{"formula": "LiMg₂Hf₃Ir₆", "sg": "Immm, no. 71", "xc": "DFT (r2SCAN)", "minimum optical phonon frequency ω_min at the Γ point (imaginary modes negative) [1/cm]": 77.95}
{"formula": "Ga2Al3As5", "sg": "Cm", "xc": "SevenNet-0 (machine-learned potential)", "minimum optical phonon frequency ω_min at the Γ point (imaginary modes negative) [1/cm]": 74.71}
{"formula": "Ti4Mo", "sg": "C2/m", "xc": "PET-OMAD-S (machine-learned potential)", "minimum optical phonon frequency ω_min at the Γ point (imaginary modes negative) [1/cm]": 107.9}
{"formula": "cubic ZrC", "case": "biaxially strained by -3% in the (110) plane", "xc": "DFT (r2SCAN)", "minimum optical phonon frequency ω_min at the Γ point (imaginary modes negative) [1/cm]": 393.3}
{"formula": "Cs2SCl6", "sg": "Fm-3m", "xc": "DFT (r2SCAN)", "minimum optical phonon frequency ω_min at the Γ point (imaginary modes negative) [1/cm]": 53.59, "average lattice thermal conductivity at 300 K [W m-1 K-1]": 0.829, "Tr(κL)/3 at 300 K with zero isotopic mass variance [W m-1 K-1]": 0.856}
{"formula": "LaCuAl₂Ga", "sg": "I4mm, no. 107", "case": "biaxially strained by +1.5% in the (001) plane", "xc": "DFT (r2SCAN)", "minimum optical phonon frequency ω_min at the Γ point (imaginary modes negative) [1/cm]": 104.7}
{"formula": "HfPt₃S₈", "sg": "P3̄m1, no. 164", "case": "(0001)-plane biaxial strain: +3%, cell clamped out of plane", "xc": "r²SCAN+D3(BJ)", "minimum optical phonon frequency ω_min at the Γ point (imaginary modes negative) [1/cm]": 17.02}
{"formula": "NiAu4Ag", "sg": "P4/mmm", "xc": "EAM (force field)", "minimum optical phonon frequency ω_min at the Γ point (imaginary modes negative) [1/cm]": 44.40}